| crystal | case | theory | calculated band gap [eV] |
|---|---|---|---|
| CsNaZnS2 | (001) film, about 8 Å thick (on the ordered crystal's own axes) | HSEsol | 3.03 |